Calculated properties

| Compound | Space group | Case | Functional | Remark | A$_{iso}$(¹⁷⁷Hf) [MHz] | Axial part (A∥ − A$_{iso}$)/2 of the ¹⁷⁷Hf hyperfine tensor [MHz] |
|---|---|---|---|---|---|---|
| monoclinic HfO$_2$ | P2$_1$/c, No. 14 | Nb-In pair (Nb$_{\mathrm{Hf}}$–In$_{\mathrm{Hf}}$), charge -1, spin 1/2, about C1 symmetry, nucleus: Hf with 7 O at 2.05 to 2.25 Å, 3.4 Å from the atom with the most spin | PBEsol on HSE06 geometries | hardly checked against measurements for such a metal; the isotropic part lacks core polarization | 4.41 | 0.68 |